Computed values

Formula & Symmetry & System & Theory & Remark & Result \\
\hline
NaZn2GaO4 & I-42m & +2% biaxial strain in the (110) plane & r²SCAN & - & energy difference ΔE with respect to the unstrained lattice 4.819 meV/atom; avg. in-plane stress (+ = tension) 3.218 GPa \\
ordered Mo$_{0.5}$W$_{1.5}$Ta & Amm2, No. 38 & - & PET-MAD-S 1.6 (machine-learned potential) & - & G$_{Hill}$ 89.03 GPa; E$_{VRH}$ 232.2 GPa; Voigt-Reuss-Hill Poisson ratio ν$_{VRH}$ 0.304; aggregate compressional wave velocity V$_P$ 4.322 km s⁻¹; aggregate shear-wave velocity V$_S$ 2.295 km s⁻¹; Debye temperature from elastic constants 299.8 K \\
calcium aluminum tantalum oxide Ca$_2$AlTaO$_6$ & Fm$\bar{3}$m, No. 225 & - & r²SCAN & - & minimum optical phonon frequency ω$_{min}$ at the Γ point (imaginary modes negative) -196.6 cm-1; direction-averaged optical dielectric constant 4.024; zero-frequency electronic refractive index (directional average) 2.006; optical anisotropy Δn (n$_e$ − n$_o$) 0.000 \\
WMoSi4 & P4/nmm & - & LDA & - & formation energy from the elements -0.51 eV per atom \\
cesium aluminum hydride Cs$_2$AlH$_5$ & P4/mmm, No. 123 & - & evGW0@r²SCAN & - & theoretical direct band gap 5.109 eV \\
NiSi2 & Fm-3m & - & revTPSS & - & D(E) averaged from about 0.2 eV below to about 0.2 eV above E$_F$ 0.305 states/eV per atom; Fermi-surface average of v$_F$ 6.340 10⁵ m/s \\
Ba$_3$GeS$_4$O & R3m, No. 160 & - & GGA-PBEsol & - & cell volume per atom 27.7 Å3/atom \\
strontium hexafluoroplumbate & R$\bar{3}$, No. 148 & - & r²SCAN & doubtful: two programs disagree under PBEsol & static dielectric constant 13.4 \\
intermetallic CuPd$_2$ & I4/mmm, No. 139 & - & PET-OMAD-S (machine-learned potential) & - & bulk modulus B$_0$ 179 GPa \\
Ga2SbAs & Cm & - & LDA & - & cell volume per atom 24.9 Å3/atom \\
intermetallic Fe$_2$Mn$_3$Ni & C2/m, No. 12 & using the Fe$_2$Pd$_3$Ni cell parameters & rVV10 & - & magnetization M 1.95 μB per atom \\
ordered Zn$_{0.5}$Cd$_{0.5}$SnPAs & C2, No. 5 & - & PET-MAD-S 1.6+D3(BJ) (machine-learned potential) & - & aggregate shear-wave velocity V$_S$ 2.403 km s⁻¹; Debye temperature from elastic constants 273.1 K \\
intermetallic TiIr$_2$Cu & P4/mmm, No. 123 & - & GGA-PBEsol & - & Debye temperature from elastic constants 390.9 K \\
sodium bismuth selenide Na$_3$BiSe$_4$ & Cmmm, No. 65 & - & GGA-PBEsol & - & minimum optical phonon frequency ω$_{min}$ at the Γ point (imaginary modes negative) 41.43 cm-1 \\
scandium niobium boride ScNbB$_2$ & Amm2, No. 38 & - & GGA-PBEsol & - & bulk modulus B$_0$ 186 GPa \\
zirconium lead platinum sulfide ZrPbPtS$_6$ & P3m1, No. 156 & using the ZrSnPtS$_6$ cell parameters & HSE & - & theoretical bandgap 0.86 eV \\
beryllium mercury zinc telluride BeHg$_2$ZnTe$_4$ & R3m, No. 160 & - & MACE-MPA-0 (machine-learned potential) & without LO-TO splitting & highest optical phonon frequency at Γ 459 cm-1 \\
AlB$_3$P$_2$As$_2$ & P3m1, No. 156 & - & revTPSS & - & D(E) averaged from about 0.2 eV below to about 0.2 eV above E$_F$ 0.151 states/eV per atom \\
ordered Ga$_{0.6}$Al$_{0.4}$P$_{0.4}$Sb$_{0.6}$ & R3m, No. 160 & strained +4.5% in shear between [11$\bar{2}$0] and [1$\bar{1}$00] & GGA-PBEsol & - & energy difference ΔE with respect to the unstrained lattice 5.779 meV/atom; stress in shear 1.564 GPa \\
RuNiZnGa & F-43m & - & rVV10 & - & bulk modulus B$_0$ 168 GPa \\
intermetallic Zr$_4$Ru & I4/m, No. 87 & - & HSE & - & D(E) averaged from about 0.2 eV below to about 0.2 eV above E$_F$ 0.880 states/eV per atom \\
chlorine monofluoride & P2$_1$/c, No. 14 & pressurized to 4.5 GPa & HSE06+D3 & without LO-TO splitting & highest optical phonon frequency at Γ 775 cm-1 \\
CuFeSe2 & P-4m2 & on the lattice of MnFeSe2 & rVV10 & - & minimum optical phonon frequency ω$_{min}$ at the Γ point (imaginary modes negative) 115.4 cm-1 \\
Al$_4$N$_2$PAs & P3m1, No. 156 & - & GGA-PBEsol & - & minimum optical phonon frequency ω$_{min}$ at the Γ point (imaginary modes negative) 57.92 cm-1 \\